First-principles data

[r2SCAN-L] L12 Pd3Fe (remark: doubtful): average Fermi velocity = 2.933 10⁵ m/s
[EAM (force field)] γ-AlTi (P4/mmm, tetragonal), [110] axis strained uniaxially by +2.25%: mean atomic volume = 17.4 Å^3/atom